DFT results

amorphous fluorinated silicon oxide (SiOF) with 7 at.% fluorine (simulation cell Si<sub>36</sub>F<sub>8</sub>O<sub>68</sub>), reaction Si-F + H2 → Si-H + HF of one molecule with one Si-F bond, at one 1.58 Å bond picked for a low product, with the attacked Si bonded to 1 F and 3 O, and the leaving F to 1 Si, before the molecule comes | r2SCAN+rVV10 (remark: the glass is a bond-switching model) | atoms-in-molecules (AIM) charge on the Si undergoing attack 3.28 e | leaving F Bader charge -0.85 e
amorphous-phase Si<sub>3</sub>N<sub>4</sub>, reaction Si-N + H2 → Si-H + H-N of one molecule with one Si-N bond, at one 1.79 Å bond picked for a low transition state, with the attacked Si bonded to 4 N, and the leaving N to 3 Si at angles of 108° and 123° to the bond, before the molecule comes | r2SCAN+rVV10 (remark: a learned potential made the glass) | atoms-in-molecules (AIM) charge on the Si undergoing attack 3.03 e | leaving N Bader charge -2.29 e
CH<sub>2</sub>-bridged OSG (SiCOH) with CH<sub>2</sub> at 25% of the bridging sites (modeled as Si<sub>32</sub>C<sub>16</sub>O<sub>48</sub>H<sub>32</sub>), reaction Si-O + HCl → Si-Cl + H-O of one molecule with one Si-O bond, at a representative 1.62 Å Si–O bond, attacked Si coordinated by 4 O, leaving O by 2 Si, Si–O–Si angle 144°, before adsorption of the molecule | r2SCAN+rVV10 (remark: the glass is a bond-switching model) | atoms-in-molecules (AIM) charge on the Si undergoing attack 3.27 e | leaving O Bader charge -1.64 e
hydrogenated amorphous silicon carbide (SiC:H) with 42% H (modelled as Si40C44H60), reaction Si-Si + HCl → Si-Cl + H-Si of one molecule with one Si-Si bond, at one 2.39 Å bond picked as typical, with the attacked Si bonded to 2 C and 2 Si, and the leaving Si to 1 H, 2 C and 1 Si at angles of 98°, 116° and 116° to the bond, with the molecule beside it, before it reacts | r2SCAN+rVV10 (remark: the glass is a bond-switching model) | atoms-in-molecules (AIM) charge on the Si undergoing attack 1.58 e | leaving Si Bader charge 2.00 e | Bader charge on the Cl atom of the molecule -0.38 e | partial charge (Bader) on the transferred H 0.33 e
a-Si:H with C_H = 10 at.% (simulation cell: H<sub>12</sub>Si<sub>108</sub>), reaction Si-H + HF → Si-F + H2 of one molecule with one Si-H bond, at one 1.5 Å bond picked as typical, with the attacked Si bonded to H at 1.50, Si at 2.35, Si at 2.36 and Si at 2.36 Å, and the leaving H to 1 Si, in the product | r2SCAN+rVV10 (remark: a learned potential made the glass) | atoms-in-molecules (AIM) charge on the Si undergoing attack 0.70 e | Bader charge on the F atom of the molecule -0.90 e
amorphous silicon oxycarbide with 9% C and no H (modelled as Si42C10O64), reaction Si-C + HF → Si-F + H-C of one molecule with one Si-C bond, at one 1.89 Å bond picked as typical, with the attacked Si bonded to 2 O and 2 C, and the leaving C to 4 Si at angles of 82°, 112° and 120° to the bond, in the product | r2SCAN+rVV10 (remark: the glass is a bond-switching model) | atoms-in-molecules (AIM) charge on the Si undergoing attack 3.11 e | leaving C Bader charge -2.08 e | Bader charge on the F atom of the molecule -0.86 e | partial charge (Bader) on the transferred H 0.01 e
hydrogenated amorphous silicon nitride (a-SiN:H, 20 at.% H, Si<sub>44</sub>N<sub>62</sub>H<sub>26</sub> supercell), reaction Si-H + HBr → Si-Br + H2 of one molecule with one Si-H bond, at one 1.47 Å bond picked for a low transition state, with the attacked Si bonded to 1 H and 3 N, and the leaving H to 1 Si, in the product | r2SCAN+rVV10 (remark: the glass is a bond-switching model; the molecule splits at another bond first) | atoms-in-molecules (AIM) charge on the Si undergoing attack 2.94 e | Bader charge on the Br atom of the molecule -0.69 e
amorphous-phase SiO<sub>2</sub>, reaction Si-O + CH3OH → Si-OCH3 + H-O of one molecule with one Si-O bond, at a representative 1.61 Å Si–O bond, attacked Si coordinated by 4 O, leaving O by 2 Si, Si–O–Si angle 158°, before adsorption of the molecule | r2SCAN+rVV10 (remark: a learned potential made the glass) | atoms-in-molecules (AIM) charge on the Si undergoing attack 3.27 e | leaving O Bader charge -1.64 e
amorphous SiCN:H with a hydrogen content of 39 at.% (simulation cell Si<sub>36</sub>N<sub>22</sub>C<sub>28</sub>H<sub>54</sub>), reaction Si-N + HBr → Si-Br + H-N of one molecule with one Si-N bond, at one 1.79 Å bond picked for a low product, with the attacked Si bonded to 4 N, and the leaving N to 3 Si at angles of 112° and 127° to the bond, at the transition state | r2SCAN+rVV10 (remark: the glass is a bond-switching model) | atoms-in-molecules (AIM) charge on the Si undergoing attack 3.05 e | leaving N Bader charge -2.18 e | Bader charge on the Br atom of the molecule -0.46 e | partial charge (Bader) on the transferred H 0.34 e
amorphous SiO_x (x = 1.75) in a supercell of composition Si<sub>40</sub>O<sub>70</sub>, reaction Si-Si + HF → Si-F + H-Si of one molecule with one Si-Si bond, at one 2.35 Å bond picked for a low product, with the attacked Si bonded to 3 O and 1 Si, and the leaving Si to 3 O and 1 Si at angles of 106°, 111° and 113° to the bond, at the transition state | r2SCAN+rVV10 (remark: the glass is a bond-switching model; other bonds change too) | atoms-in-molecules (AIM) charge on the Si undergoing attack 3.10 e | leaving Si Bader charge 2.87 e | Bader charge on the F atom of the molecule -0.73 e | partial charge (Bader) on the transferred H -0.41 e
Si<sub>30</sub>B<sub>8</sub>O<sub>72</sub> glass (a borosilicate with cation ratio B:Si = 4:15), reaction Si-O + H2O → Si-OH + H-O of one molecule with one Si-O bond, at a representative 1.63 Å Si–O bond, attacked Si coordinated by 4 O, leaving O by 2 Si, Si–O–Si angle 124°, before adsorption of the molecule | r2SCAN+rVV10 (remark: the glass is a bond-switching model) | atoms-in-molecules (AIM) charge on the Si undergoing attack 3.25 e | leaving O Bader charge -1.63 e
porous organosilicate glass (SiCOH) with two methyl groups to three Si (modelled as Si27C18O45H54), reaction Si-O + NH3 → Si-NH2 + H-O of one molecule with one Si-O bond, at one 1.64 Å bond picked for a low transition state, with the attacked Si bonded to 3 O and 1 C, and the leaving O to 2 Si at an angle of 128° to the bond, with the molecule beside it, before it reacts | r2SCAN+rVV10 (remark: the glass is a bond-switching model) | atoms-in-molecules (AIM) charge on the Si undergoing attack 3.14 e | leaving O Bader charge -1.64 e | Bader charge on the N atom of the molecule -1.20 e | partial charge (Bader) on the transferred H 0.40 e
carbon-doped oxide (SiCOH) with one CH3 per Si (amorphous Si<sub>22</sub>C<sub>22</sub>O<sub>33</sub>H<sub>66</sub> model), reaction Si-O + NH3 → Si-NH2 + H-O of one molecule with one Si-O bond, at one 1.65 Å bond picked for a low transition state and for a low product, with the attacked Si bonded to 3 O and 1 C, and the leaving O to 2 Si at an angle of 128° to the bond, in the product | r2SCAN+rVV10 (remark: the glass is a bond-switching model) | atoms-in-molecules (AIM) charge on the Si undergoing attack 3.12 e | leaving O Bader charge -1.50 e | Bader charge on the N atom of the molecule -1.61 e | partial charge (Bader) on the transferred H 0.65 e
a-SiOCN (11 at.% H, Si<sub>40</sub>O<sub>40</sub>N<sub>18</sub>C<sub>10</sub>H<sub>14</sub> supercell), reaction Si-O + H2O → Si-OH + H-O of one molecule with one Si-O bond, saddle-point configuration for one bond chosen for a low-lying TS, originally 1.65 Å long, with target Si attached to 2 O and 2 N and departing O to 2 Si at 134° relative to the bond | r2SCAN+rVV10 (remark: the glass is a bond-switching model) | atoms-in-molecules (AIM) charge on the Si undergoing attack 3.18 e | leaving O Bader charge -1.53 e | Bader charge on the O atom of the molecule -1.41 e | partial charge (Bader) on the transferred H 0.64 e
amorphous-phase Hf<sub>2</sub>Si<sub>2</sub>O<sub>5</sub>N<sub>2</sub>, reaction Si-O + HF → Si-F + H-O of one molecule with one Si-O bond, at one 1.64 Å bond picked for a low transition state and for a low product, with the attacked Si bonded to 3 O and 1 N, and the leaving O to 1 Si and 2 Hf at angles of 90° and 138° to the bond, with the molecule beside it, before it reacts | r2SCAN+rVV10 (remark: a learned potential made the glass) | atoms-in-molecules (AIM) charge on the Si undergoing attack 3.18 e | leaving O Bader charge -1.53 e | Bader charge on the F atom of the molecule -0.82 e | partial charge (Bader) on the transferred H 0.75 e
amorphous-phase Si<sub>2</sub>N<sub>2</sub>O, reaction Si-O + HCl → Si-Cl + H-O of one molecule with one Si-O bond, at the product geometry following scission of a representative 1.64 Å bond in a 126° Si–O–Si linkage, attacked Si originally attached to 1 O and 3 N, leaving-group O to 2 Si | r2SCAN+rVV10 (remark: a learned potential made the glass; other bonds change too) | atoms-in-molecules (AIM) charge on the Si undergoing attack 3.02 e | leaving O Bader charge -1.50 e | Bader charge on the Cl atom of the molecule -0.77 e | partial charge (Bader) on the transferred H 0.66 e
amorphous-phase MgSiO<sub>3</sub>, reaction Si-O + H2O → Si-OH + H-O of one molecule with one Si-O bond, at one 1.55 Å bond picked for a low transition state, with the attacked Si bonded to 4 O, and the leaving O to 1 Si and 1 Mg at an angle of 151° to the bond, before the molecule comes | r2SCAN+rVV10 (remark: a learned potential made the glass) | atoms-in-molecules (AIM) charge on the Si undergoing attack 3.22 e | leaving O Bader charge -1.61 e
amorphous SiBCN with 8% H (modelled as Si28B24N54C8H10), reaction Si-N + H2O → Si-OH + H-N of one molecule with one Si-N bond, at one 1.84 Å bond picked for a low transition state, with the attacked Si bonded to 4 N, and the leaving N to 3 Si at angles of 108° and 129° to the bond, at the transition state | r2SCAN+rVV10 (remark: the glass is a bond-switching model) | atoms-in-molecules (AIM) charge on the Si undergoing attack 3.03 e | leaving N Bader charge -2.18 e | Bader charge on the O atom of the molecule -1.38 e | partial charge (Bader) on the transferred H 0.66 e
amorphous-phase Na<sub>2</sub>Si<sub>2</sub>O<sub>5</sub>, reaction Si-O + H2O → Si-OH + H-O of one molecule with one Si-O bond, at one 1.58 Å bond picked as typical, with the attacked Si bonded to 4 O, and the leaving O to 1 Si and 3 Na at angles of 92°, 108° and 132° to the bond, with the molecule beside it, before it reacts | r2SCAN+rVV10 (remark: a learned potential made the glass; other bonds change too) | atoms-in-molecules (AIM) charge on the Si undergoing attack 3.24 e | leaving O Bader charge -1.62 e | Bader charge on the O atom of the molecule -1.32 e | partial charge (Bader) on the transferred H 0.58 e
amorphous Al2SiO5, reaction Si-O + HF → Si-F + H-O of one molecule with one Si-O bond, at one 1.61 Å bond picked for a low product, with the attacked Si bonded to 4 O, and the leaving O to 1 Si and 1 Al at an angle of 155° to the bond, before the molecule comes | r2SCAN+rVV10 (remark: a learned potential made the glass) | atoms-in-molecules (AIM) charge on the Si undergoing attack 3.25 e | leaving O Bader charge -1.64 e
amorphous-phase Zn<sub>2</sub>SiO<sub>4</sub>, reaction Si-O + H2O → Si-OH + H-O of one molecule with one Si-O bond, at one 1.62 Å bond picked as typical, with the attacked Si bonded to 4 O, and the leaving O to 1 Si and 2 Zn at angles of 120° and 141° to the bond, with the molecule beside it, before it reacts | r2SCAN+rVV10 (remark: a learned potential made the glass; other bonds change too) | atoms-in-molecules (AIM) charge on the Si undergoing attack 3.23 e | leaving O Bader charge -1.50 e | Bader charge on the O atom of the molecule -1.28 e | partial charge (Bader) on the transferred H 0.64 e
borophosphosilicate glass with three B and two P to 14 Si (modelled as Si28B6P4O75), reaction Si-O + H2O → Si-OH + H-O of one molecule with one Si-O bond, at one 1.62 Å bond picked for a low transition state, with the attacked Si bonded to 4 O, and the leaving O to 2 Si at an angle of 133° to the bond, before the molecule comes | r2SCAN+rVV10 (remark: the glass is a bond-switching model) | atoms-in-molecules (AIM) charge on the Si undergoing attack 3.27 e | leaving O Bader charge -1.63 e
amorphous SiCN:H with a hydrogen content of 21 at.% (simulation cell Si<sub>46</sub>N<sub>32</sub>C<sub>26</sub>H<sub>28</sub>), reaction Si-C + NH3 → Si-NH2 + H-C of one molecule with one Si-C bond, at one 1.96 Å bond picked for a low transition state, with the attacked Si bonded to 1 H and 3 C, and the leaving C to 4 Si at angles of 87°, 99° and 117° to the bond, with the molecule beside it, before it reacts | r2SCAN+rVV10 (remark: the glass is a bond-switching model) | atoms-in-molecules (AIM) charge on the Si undergoing attack 2.73 e | leaving C Bader charge -2.72 e | Bader charge on the N atom of the molecule -1.18 e | partial charge (Bader) on the transferred H 0.39 e
amorphous-phase Si<sub>4</sub>O<sub>5</sub>N<sub>2</sub>, reaction Si-O + HF → Si-F + H-O of one molecule with one Si-O bond, saddle-point configuration for one bond chosen for a low-lying TS, originally 1.64 Å long, with target Si attached to 3 O and 1 N and departing O to 2 Si at 125° relative to the bond | r2SCAN+rVV10 (remark: a learned potential made the glass; the attacked bond doesn't fully break) | atoms-in-molecules (AIM) charge on the Si undergoing attack 3.23 e | leaving O Bader charge -1.57 e | Bader charge on the F atom of the molecule -0.81 e | partial charge (Bader) on the transferred H 0.71 e